DFT results

Crystal  Space group  Theory  Result
Ga₃Ba₂Si  P6̄m2  r2SCAN  average QTAIM atomic volume of Ba 29.3 Å³; average QTAIM atomic volume of Ga 26.4 Å³; average QTAIM atomic volume of Si 29.2 Å³
C24H28B2CaN16O2  P-1  r²SCAN+rVV10  B quadrupolar coupling magnitude 0.053 MHz; frequency of the uppermost B NQR line 0.029 MHz; EFG tensor eigenvalue V_zz for O -11.8 ×10²¹ V/m²; asymmetry parameter of the electric field gradient at O 0.81; O quadrupolar coupling magnitude 7.32 MHz; frequency of the uppermost O NQR line 2.00 MHz
Cu3Ag  P4/nmm  r2SCAN  V/N 13 A^3/atom
MnCdTl₂Cl₆  R3̄  r²SCAN+U+rVV10  average Bader charge of Tl 0.79 e; average Bader charge of Cd 1.24 e; average Bader charge of Mn 1.47 e; average Bader charge of Cl -0.71 e
PtNi₄  I4/m  r2SCAN  magnetization M 0.7 μB/atom
C₁₂H₁₁ClO  Cc  HSE06  calculated energy band gap 2.9 eV
Bi₅AgBa₈  I4̄  r²SCAN+rVV10  average QTAIM atomic volume of Ba 31.8 Å³; average QTAIM atomic volume of Ag 47.2 Å³; average QTAIM atomic volume of Bi 58.0 Å³
Al₂CaGe₂O₈  P3̄  r2SCAN  electron band mass 0.46 m_e
Pd₃TiHf₂  Cmmm  r2SCAN  magnitude of m_s(Ti) with SOC 1.17 μ_B
GaIr₂Mg₃Y₃  P6̄2m  r2SCAN  density of electronic states at ε_F 0.48 per eV per atom
Ca2CoRhSn4  Amm2  r2SCAN  V/N 22 A^3/atom
OsCoCe  Imma  r2SCAN  magnetization M 0.3 μB/atom